Simulation summary

[rev-vdW-DF2] 4H-SiC (0001) bearing a single OH on each uppermost Si atom, ordered monolayer of the silanetriol C4H12O3Si (O-H* + R-Si(OH)3 → O-Si(OH)2R* + H2O, R = butyl), 3.49 molecules per nm², 2 per cell (remark: this kind of calculation missed its lab check; on the hexagonally stacked one of this polytype's two terraces; such changes were mostly too negative; the silanes aren't cross-linked; the uncoated slab has two close forms, which differ in work function): Φ_coated − Φ_uncoated (step in E_vac at zero band bending) = -0.10 eV
[BEEF-vdW on rev-vdW-DF2 geometries] clean tantalum (110) surface, ordered monolayer of the alkyne C20H38 (R-C≡CH → RCC* + ½ H2, R = octadecyl), 5.21 molecules per nm², 2 per cell (remark: this kind of calculation missed its lab check; such changes were mostly too negative): work function shift ΔΦ on coating = -0.84 eV